Calculated properties

Ca2PdN (space group No. 63) | r²SCAN | electrons per atom (filled shells, Pd 4d): 9.7 | band centre from the Fermi level (filled shells, Pd 4d): -2.17 eV | electrons per atom (filled shells, N 2p): 4.8 | band centre from the Fermi level (filled shells, N 2p): -1.13 eV
Ba3MnTa4O15 (space group No. 127) | r²SCAN+U | electrons per atom (filled shells, Ba 5p): 5.9 | band centre from the valence band top (filled shells, Ba 5p): -11.11 eV | electrons per atom (filled shells, Mn 3d): 4.8 | band centre from the valence band top (filled shells, Mn 3d): -4.32 eV | electrons per atom (filled shells, Ta 5d): 2.3 | band centre from the valence band top (filled shells, Ta 5d): -4.49 eV
Ag4GeTe3 (space group No. 9) | r²SCAN+rVV10 | energy of formation: 0.0 eV per atom
ScPdCu4 (space group No. 216) | r²SCAN | absorption of a small sphere in water (400 to 700 nm): 17 μm²/μm³ | absorption of a small sphere in water (700 to 1350 nm): 6.9 μm²/μm³